Computed values

compound  symmetry  system  method  remark  result
barium osmium silicide (BaOs₂Si₂)  Fddd  gap: HSE06  an index that was given by hand  with an index that was given by hand  mask ΔBF between two pitches 6.7 nm; thickness giving an optical density (OD) of 3 at a wavelength of 193 nm 54 nm; dense L/S contrast of the mask 98.6 %; film n at 193 nm 2.60; imaginary refractive index k of the film at 193 nm 1.91
aluminum selenide (Al₅Se₈)  P4̄  gap: HSE06  Meep, on r2SCAN+rVV10  -  mask ΔBF between two pitches 5.7 nm; dense L/S contrast of the mask 97.5 %
BaOs4B4  P42/n  gap: HSE06  Meep, on r2SCAN  -  mask ΔBF between two pitches 6.7 nm; dense L/S contrast of the mask 96.0 %
GeSeS  P21/c  gap: HSE06  Meep, on r2SCAN with the gap of HSE06  -  mask ΔBF between two pitches 7.8 nm; dense L/S contrast of the mask 99.5 %
Ir₄VNb₂TaGe₄  Pmm2  gap: HSE06  Meep, on r2SCAN with the gap of HSE06  -  mask ΔBF between two pitches 6.3 nm; dense L/S contrast of the mask 93.0 %
bismuth tantalum niobium oxide (Bi₄Ta₆Nb₁₂O₁₃)  P4/mmm  gap: HSE06  Meep, on PBEsol  -  mask ΔBF between two pitches 8.9 nm; dense L/S contrast of the mask 93.2 %
mercury tantalum tungsten sulfide (Hg₃TaW₂S₆)  Amm2  gap: HSE06  Meep, on r2SCAN+rVV10  -  mask ΔBF between two pitches 5.5 nm; dense L/S contrast of the mask 96.7 %
CaC2-type LaC₂  -  gap: HSE06  Meep, on r2SCAN  -  mask ΔBF between two pitches 14.0 nm; dense L/S contrast of the mask 100 %
Re-Mn-Be compound Re₂Mn₃Be  Cmcm  gap: HSE06  Meep, on r2SCAN  -  mask ΔBF between two pitches 12.5 nm; dense L/S contrast of the mask 91.8 %
Ir-Pd-In compound IrPdIn₂  P4/mmm  gap: HSE06  Meep, on r2SCAN  -  mask ΔBF between two pitches 6.4 nm; dense L/S contrast of the mask 95.2 %
Pt₃Ir₄Hf₄Sc₃Sb₇  R3m  gap: HSE06  Meep, on r2SCAN with the gap of HSE06  -  mask ΔBF between two pitches 5.8 nm; dense L/S contrast of the mask 94.7 %
Bi₃Al₂GaInAs  Cm  gap: HSE06  Meep, on r2SCAN  -  mask ΔBF between two pitches 15.0 nm; dense L/S contrast of the mask 92.8 %
zirconium tin sulfide (ZrSnS)  P4/nmm  gap: HSE06  an index that was given by hand  with an index that was given by hand  mask ΔBF between two pitches 5.3 nm; thickness giving an optical density (OD) of 3 at a wavelength of 193 nm 52 nm; dense L/S contrast of the mask 97.1 %; film n at 193 nm 2.20; imaginary refractive index k of the film at 193 nm 2.00
tin selenide (Sn₅Se₇)  C2/m  gap: HSE06  an index that was given by hand  with an index that was given by hand  mask ΔBF between two pitches 7.0 nm; thickness giving an optical density (OD) of 3 at a wavelength of 193 nm 54 nm; dense L/S contrast of the mask 95.0 %; film n at 193 nm 1.70; imaginary refractive index k of the film at 193 nm 1.99
Co₂Fe₁₉Ta₁₉Zr₂Sr₈Sb₂₁S₈  Imm2  gap: HSE06  Meep, on r2SCAN with the gap of HSE06  -  mask ΔBF between two pitches 6.3 nm; dense L/S contrast of the mask 94.6 %
tin tantalum sulfide (SnTaS₂)  P6₃/mmc  gap: HSE06  Meep, on PBEsol  -  mask ΔBF between two pitches 7.1 nm; dense L/S contrast of the mask 93.7 %
Bi₃BaO₄SeI  P4/nmm  gap: HSE06  Meep, on r2SCAN with the gap of HSE06  -  mask ΔBF between two pitches 6.0 nm; dense L/S contrast of the mask 97.2 %
delafossite PtCoO₂  -  gap: HSE06  an index that was given by hand  with an index that was given by hand  mask ΔBF between two pitches 6.6 nm; dense L/S contrast of the mask 97.0 %; film n at 193 nm 1.62; imaginary refractive index k of the film at 193 nm 1.54
calcium aluminum silicide (CaAl₂Si₂)  P3̄m1  gap: HSE06  an index that was given by hand  with an index that was given by hand  mask ΔBF between two pitches 7.0 nm; thickness giving an optical density (OD) of 3 at a wavelength of 193 nm 46 nm; dense L/S contrast of the mask 94.0 %; film n at 193 nm 1.80; imaginary refractive index k of the film at 193 nm 2.32
rhenium ruthenium boride (ReRuB₂)  P6̄m2  gap: HSE06  an index that was given by hand  with an index that was given by hand  mask ΔBF between two pitches 6.4 nm; thickness giving an optical density (OD) of 3 at a wavelength of 193 nm 35 nm; dense L/S contrast of the mask 93.4 %; film n at 193 nm 2.23; imaginary refractive index k of the film at 193 nm 2.92
tantalum niobium oxide (Ta₆Nb₄O₇)  P4/mmm  gap: HSE06  Meep, on PBEsol  -  mask ΔBF between two pitches 8.5 nm; dense L/S contrast of the mask 93.8 %